SnRh4Sr2Sb3 (P-4m2) by r²SCAN -> nearest neighbours (Rh–Sb) 2.62 Å, nearest neighbours (Rh–Sn) 2.65 Å, nearest neighbours (Sr–Sb) 3.45 Å
Ir2Zn3Sn2 (P63/mmc) by r²SCAN -> elastic constant (C11) 194 GPa, elastic constant (C12) 120 GPa, elastic constant (C13) 104 GPa, elastic constant (C33) 219 GPa, elastic constant (C44) 45.4 GPa
Al3Mn2 (I4/mmm) by r²SCAN -> volume 14.2 Å³ per atom
SnIn2K2O6 (C2/m) by r²SCAN -> nearest neighbours (Sn–O) 2.09 Å, nearest neighbours (In–O) 2.19 Å, nearest neighbours (K–O) 2.74 Å
PbCsBrCl2 (P4/mbm) by r2SCAN+rVV10 -> nearest neighbours (Pb–Cl) 2.84 Å, nearest neighbours (Pb–Br) 2.99 Å, nearest neighbours (Cs–Cl) 3.57 Å
AuPdCaSi2 (I-4m2) by r²SCAN -> electrons per atom (filled shells, Pd 4d) 9.4, band centre from the Fermi level (filled shells, Pd 4d) -3.61 eV, electrons per atom (filled shells, Au 5d) 9.6, band centre from the Fermi level (filled shells, Au 5d) -5.70 eV, electrons per atom (filled shells, Si 3p) 3.2, band centre from the Fermi level (filled shells, Si 3p) -3.61 eV
Sc5Se2 (C2/c) by r²SCAN -> plasma frequency 1.56 eV, rms Fermi velocity 1.43 ×10⁵ m/s, resistivity times mean free path 31.3 ×10⁻¹⁶ Ω m², lowest plasma frequency 1.35 eV, highest plasma frequency 1.84 eV, resistivity times mean free path along best axis 23.4 ×10⁻¹⁶ Ω m²
VK2Br5 (C2) by r2SCAN+U+rVV10 -> distance to the next valence band of its spin 0.01 eV